Calculated properties

crystal	space group	method	Rb 4p orbital occupancy per atom	DOS-weighted average of E − E_VBM over occupied Rb 4p states [eV]	Sc 3d orbital occupancy per atom	I 5p orbital occupancy per atom	DOS-weighted average of E − E_VBM over occupied I 5p states [eV]
Fr2RbScI6	Fm-3m	r2SCAN+rVV10	6.0	-9.77	1.6	5.6	-1.16